Simulation summary

formula; system; method; remark; 0 K thermochemical threshold energy [eV]
gas-phase DEA of the acetamidinate compound Mg(OH)(Me-amd) to Mg(OH)⁻ plus the neutral N,N'-dimethylacetamidinate radical; Me-amd: N,N'-dimethylacetamidinato; ωB97M-V//ωB97X-D3(BJ); not checked against measurements; 3.18
gas-phase dissociative ionization e⁻ + AsMe2(tBu) → AsMe(tBu)⁺ + CH3 + 2 e⁻; -; r²SCAN-D4//ωB97X-D3(BJ); not checked against measurements; 9.86
gas-phase reaction e + WCl3Br2 → WCl3Br + Br⁺ + 2e; -; CCSD(T)//ωB97X-D3(BJ); "not checked against measurements; some of this molecule's thresholds have a large triples correction"; 13.75
e⁻ + CuF(hexafluoroacetylacetonate) → CuF + rearranged hexafluoroacetylacetonate⁺ + 2 e⁻ in the gas phase; hfac: hexafluoroacetylacetonato; ωB97M-V//ωB97X-D3(BJ); not checked against measurements; 13.17
gas-phase dissociative ionization e⁻ + Cu(nacnac)(SMe2) → Cu(SMe2) + nacnac⁺ (rearranged) + 2 e⁻; nacnac: N,N'-dimethyl-2,4-pentanediiminato; r²SCAN-D4//ωB97X-D3(BJ); not checked against measurements; 8.61
the gas-phase dissociative ionization e⁻ + SiH(NMe2) → SiH + NMe2⁺ (rearranged) + 2 e⁻; -; ωB97M-V//ωB97X-D3(BJ); not checked against measurements; 9.86
the gas-phase dissociative electron attachment e⁻ + NbF4(OtBu) → NbF4 + OtBu⁻; -; PBE0-D3(BJ)//ωB97X-D3(BJ); not checked against measurements; 2.31
gas-phase ion-pair formation e⁻ + Hf(OMe)4(SMe2) → Hf(OMe)4⁻ + Me2S⁺ + e⁻; -; ωB97M-V//ωB97X-D3(BJ); not checked against measurements; 9.76
gas-phase dissociative electron attachment e⁻ + SnCpMe3 → SnCpMe2⁻ + CH3; -; r²SCAN-D4//ωB97X-D3(BJ); not checked against measurements; 0.57
gas-phase reaction e + SbCl2(NiPr2) → SbCl(NiPr2) + Cl⁺ + 2e; -; PBE0-D3(BJ)//ωB97X-D3(BJ); not checked against measurements; 16.48
gas-phase ion-pair formation e⁻ + Mg(NH2)(NHtBu) → Mg(NHtBu)⁺ (rearranged) + NH2⁻ + e⁻; -; PBE0-D3(BJ)//ωB97X-D3(BJ); not checked against measurements; 9.53
electron-impact ionization of the gaseous tetrahydrofuran adduct of MoO2Cl2 yielding the THF cation, neutral MoO2Cl2 and 2 electrons; thf: tetrahydrofuran; PBE0-D3(BJ)//ωB97X-D3(BJ); not checked against measurements; 9.57
gas-phase dissociative ionization e⁻ + RhCp(NCMe) → RhCp + MeCN⁺ + 2 e⁻; NCMe: acetonitrile; ωB97M-V//ωB97X-D3(BJ); not checked against measurements; 13.18
gas-phase dissociative electron attachment e⁻ + PMe2Ph → PMePh + CH3⁻; -; CCSD(T)//ωB97X-D3(BJ); not checked against measurements; 2.90
the gas-phase ion-pair formation e⁻ + RhCp(NCMe) → RhCp⁻ + MeCN⁺ + e⁻; NCMe: acetonitrile; ωB97M-V//ωB97X-D3(BJ); not checked against measurements; 12.67
the gas-phase dissociative ionization e⁻ + Mg(SiMe3)2 → Mg(SiMe3) + SiMe3⁺ + 2 e⁻; -; B2GP-PLYP-D3(BJ)//ωB97X-D3(BJ); not checked against measurements; 8.41